r2SCAN+rVV10 run on cubic RuSi (110) grown on orthorhombic ScAlN2 (010) [wurtzite (10-10)] finished: W_sep = 3.12 J/m², smallest cross-interface atomic separation = 1.74 Å, interfacial dipole = 3.32 eV
r2SCAN+rVV10 run on orthorhombic BeSiN2 (120) grown on orthorhombic InS (010) finished: W_sep = 1.98 J/m², smallest cross-interface atomic separation = 2.15 Å, interfacial dipole = -1.13 eV
r2SCAN+rVV10 run on F-43m ZnS(110) on I4/mmm Ba2ZnN2(001) finished: W_sep = 0.65 J/m², smallest cross-interface atomic separation = 1.83 Å, interfacial dipole = 1.58 eV
r2SCAN+rVV10 run on delafossite-structured PdCoO2 (01−12) with a Pd (001) overlayer finished: W_sep = 2.23 J/m², work of adhesion (limited to the metal's work of cohesion) = 2.23 J/m², angle of contact = 86 degrees, interfacial spacing d = 1.81 Å